First-principles data

* In$_{3}$P$_{2}$As [Imm2, orthorhombic]: DFT (r2SCAN) cell length a 4.222 Å, lattice parameter b 12.67 Å, lattice constant c 5.973 Å, crystal density 5.003 g cm⁻³, average distance from each atom to its closest neighbor 2.570 Å, average nearest-neighbor distance around As (CN = 4) 2.632 Å